First-principles data

At the DFT-PBEsol level, substitutional S on the O site (S_O) (site 4 of 4) in BaPbZr2O6 [Cm, no. 8] (1 of 18 replaced) shows a substitution energy of 3.55 eV.
At the rVV10 level, Hf3S4Se2 [P31m, no. 157] shows a lowest ω_opt(Γ) (< 0 if imaginary) of 51.89 cm-1.
At the SOGGA level, the (10-10) facet of Sr2CaAg3 [P-3m1, no. 164] (4.6-Å-thick slab) shows a DOS within ~0.2 eV of EF of 0.600 states/eV per atom.
At the DFT-PBEsol level, Pb substituting for Sb (site 2 of 2) in RbSbS2 [P-1] (12.5% Pb) shows a total spin magnetic moment of the cell of 1 Bohr magnetons and a maximum site-projected spin moment of 0.192 Bohr magnetons.
According to r²SCAN+SOC, substitutional Ir on the In site (Ir_In) in TiAl3-type Pd3In (1 of 8 replaced) has a substitution energy of 2.75 eV.
According to MACE-MPA-0 (machine-learned potential), the neutral N interstitial (N_i) in La3Ir4P4 [Immm, no. 71] (33-site supercell, all Δμ = 0 relative to the elemental phases) has a defect formation energy of 0.63 eV.
At the MS-B86bl level, BaIr2Sn2 [I4/mmm] shows a DOS within ~0.4 eV of EF of 0.378 states/eV per atom.
According to DFT-PBEsol, FeCo2Pt [P4mm, no. 99] has a magnetic moment of 1.59 μB/atom.
At the DFT-r2SCAN level, a (001) surface slab of Mn2Zn5 (film thickness ca. 10 Å, Miller–Bravais indices {11-23} in the hexagonal parent, Fe substitution at the outermost Mn positions) (remark: doubtful) shows a vacuum work function of 4.07 eV.
At the DFT-r2SCAN level, a neutral W vacancy (V_W) in NbO-type WN (supercell of 48 atoms, under nitrogen-rich conditions) shows a defect formation energy of 3.36 eV.
At the GAM level, HfZr2MoN4 [P3m1, no. 156] shows a DOS within ~0.4 eV of EF of 0.541 states/eV per atom.
According to DFT-HSE06, the (100) facet of Ti2Nb5Mo [I4/mmm, no. 139] (6.8-Å-thick slab) has a vacuum work function of 4.72 eV.